Crystal	Symmetry	Case	Theory	Result
Ti2AlC MAX phase	P6_3/mmc, #194	element: Al	r2SCAN, harmonic	lowest optical phonon frequency ω_opt(Γ) in r2SCAN (< 0 if imaginary) 99 1/cm; highest q = 0 phonon frequency from the analytic part of the r2SCAN dynamical matrix 650 1/cm; lowest cell-doubling phonon frequency (r2SCAN, negative if imaginary) 63 1/cm; largest-magnitude imaginary frequency in the r2SCAN phonon spectrum (shown as negative, 0 if none) 0 1/cm; r²SCAN maximum phonon frequency ω_max 687 1/cm; ⟨ωph⟩ (r2SCAN) 352 1/cm
K4ZnSeS2	P-1	(010) surface	r²SCAN	surface energy γ 0.23 J/m2